DFT results

Substitutional iodine (IC) in cubic diamond (C) was studied in r2SCAN with HSE06 band edges (remark: the host's gap may be too narrow), where its charge-state transition level (+/0) referenced to the VBM equals 3.33 eV and its charge-state transition level (+/0) under the CBM equals 1.96 eV.
A substitutional nitrogen impurity at the sulfur site (NS) in 2H-WS2 (μ_tot(q = 0) = 1 μB, μ_tot(q = -1) = 0 μB) was studied in HSE, where its charge-state transition level (0/-) referenced to the VBM equals 0.19 eV and its charge-state transition level (0/-) under the CBM equals 1.32 eV.
F on O's site next to a vacancy of In in bixbyite In2O3 (Ia-3) (on the In site with 6 O neighbours at a mean 2.19 Å, net spin 2 μB at charge +2 and 1 μB at charge +1) was studied in HSE (remark: the same atoms are lower as another defect), where its charge-state transition level (2+/+) referenced to the VBM equals 0.60 eV and its charge-state transition level (2+/+) under the CBM equals 2.01 eV.
A substitutional boron impurity at the oxygen site (BO) in rhombohedral LaAlO3 was studied in DD-RSH-CAM (remark: r2SCAN misplaces the host's 4f levels; the host's gap may be too wide), where its charge-state transition level (2-/3-) referenced to the VBM equals 5.51 eV and its charge-state transition level (2-/3-) under the CBM equals 0.91 eV.